We ran DFT (r2SCAN) on LiSr4Ag3 (space group Pmm2) and found that its density of states at the Fermi level is 0.63 per eV per atom.
We ran DFT (r2SCAN) on Sc2ZrZn (space group Imm2) and found that its density of states at the Fermi level is 0.97 per eV per atom.
When Ni8 Zn1 (space group I4/mmm, tetragonal) is calculated with DFT (r2SCAN), the density of states at the Fermi level is 1.10 per eV per atom.
We ran DFT (r2SCAN) on As1 Ni2 Si1 (space group Pbca, orthorhombic) and found that its density of states at the Fermi level is 0.36 per eV per atom.
When Ir6 Pu1 Si4 (space group P-6m2, hexagonal) is calculated with DFT (r2SCAN), the density of states at the Fermi level is 0.44 per eV per atom.
When Y2FeNi3P4 (space group P-4m2) is calculated with DFT (r2SCAN), the density of states at the Fermi level is 0.48 per eV per atom.
We ran DFT (r2SCAN) on Cr1 Cs1 H3 (space group P63/mmc, hexagonal) and found that its density of states at the Fermi level is 0.073 per eV per atom.
When L21 Ni2TaGa is calculated with DFT (r2SCAN), the density of states at the Fermi level is 0.48 per eV per atom.
When Au13 Ga5 (space group Pm, monoclinic) is calculated with DFT (r2SCAN), the density of states at the Fermi level is 0.23 per eV per atom.
We ran DFT (r2SCAN) on CaAu2Zn10 (space group Fmmm) and found that its density of states at the Fermi level is 0.33 per eV per atom.
When Cu5 Ir1 Sc6 (space group Cmmm, orthorhombic) is calculated with DFT (r2SCAN), the density of states at the Fermi level is 0.65 per eV per atom.
We ran DFT (r2SCAN) on Co3 Ga1 (space group Immm, orthorhombic) and found that its density of states at the Fermi level is 0.60 per eV per atom.